{"compound": "tetragonal Nb2WCrC2", "space_group": "No. 99", "system": "neutral V_C defect (next to 1 Cr and 5 Nb), supercell of 24 atoms", "method": "HSE", "near-Fermi-level density of states (DOS, window half-width ≈ 0.4 eV) [states/eV per atom]": 0.361}
{"compound": "tetragonal MgPt5Ag2", "space_group": "No. 139", "method": "WC", "remark": "doubtful: it includes the strain energy of another functional's geometry", "formation energy per atom [eV atom⁻¹]": -0.26}
{"compound": "monoclinic PbO2", "space_group": "No. 12", "method": "GGA-PBEsol", "calculated E_gap [eV]": 0.00, "experiment": "PbO2 (β, P42/mnm): optical gap 1.7 eV"}
{"compound": "Cu2ZrS3", "space_group": "C2/m", "method": "r²SCAN+D3(BJ)-ATM", "electron band mass [m0]": 0.81}
{"compound": "SrGeF", "system": "film with its surfaces parallel to the (11-20) planes, roughly 8 angstroms thick, using the ordered phase's crystallographic axes, outermost germanium atoms replaced by silicon", "method": "HSE", "remark": "doubtful", "EA [eV]": 2.76}
{"compound": "tetragonal Hf4Mn(110)", "space_group": "No. 87", "system": "10.9 Å thick film", "method": "MS-B86bl", "near-Fermi-level density of states (DOS, window half-width ≈ 0.2 eV) [states/eV per atom]": 1.175}
{"compound": "CdGeP2 chalcopyrite", "system": "Te_P defect, substituted fraction x = 1/16", "method": "GGA-PBEsol", "energy of substitution [eV]": 0.95}
{"compound": "tetragonal HfTaC2", "space_group": "No. 129", "method": "r²SCAN-L", "remark": "doubtful: it includes the strain energy of another functional's geometry", "formation energy per atom [eV atom⁻¹]": -0.92}
{"compound": "V7Co6", "system": "film with its surfaces parallel to the (10-11) planes, thickness of about 8 Å, with substitution of the outermost Co by Fe", "method": "GGA-PBEsol", "remark": "doubtful: the cells may differ in a second way, such as a distortion that only some of them made, so their differences needn't come from the stated change", "E_vac − EF [eV]": 4.39}
{"compound": "V5Pd", "space_group": "C2/m", "system": "(100) surface, 17.7 Å film", "method": "HSE", "E_vac − EF [eV]": 3.98}
{"compound": "Rb2Cd2OSe2", "space_group": "C2/m", "system": "neutral Cd vacancy, 28-atom cell", "method": "GGA-PBEsol", "remark": "doubtful: the moment doesn't fit the electron count, so bands are partly filled on this k-mesh", "cell spin magnetic moment [μ_B]": 1.196, "largest atomic spin magnetic moment [μ_B]": 0.318}
{"compound": "orthorhombic ordered Rb0.5Li0.5Br", "space_group": "No. 71", "method": "GGA-PBEsol", "calculated E_gap [eV]": 4.14}
{"compound": "WMn2Si", "space_group": "Fm-3m", "method": "GGA-PBEsol", "lattice parameter a [angstrom]": 5.734, "calculated density [g/cc]": 11.34, "mean NN distance [angstrom]": 2.483, "shortest interatomic distance [angstrom]": 2.483}
{"compound": "tetragonal HfBi2", "space_group": "No. 129", "method": "r²SCAN", "mean atomic volume [Å³ per atom]": 27.1}
{"compound": "tetragonal CsAuH3(100)", "space_group": "No. 139", "system": "9.3 Å thick film", "method": "HSE", "EA [eV]": 1.79}
{"compound": "monoclinic Y2Pt6Si(001)", "space_group": "No. 12", "system": "11.7 Å thick film", "method": "HSE", "remark": "doubtful: it includes the strain energy of another functional's geometry", "γ_surf [J m-2]": 0.89}